Calculated properties

When Zn on La's site in hexagonal La2O3 (space group P-3m1) (charge +1, spin 1, about Cs symmetry, nucleus: La with 7 O at 2.34 to 2.77 Å, 2.76 Å from the atom with the most spin) is calculated with HSE (remark: a lower, rearranged state exists; the isotropic part lacks core polarization), the principal ¹³⁹La hyperfine value (smallest in size) is -9.21 MHz, the principal ¹³⁹La hyperfine value (middle in size) is -11.4 MHz and the principal ¹³⁹La hyperfine value (largest in size) is -12.1 MHz.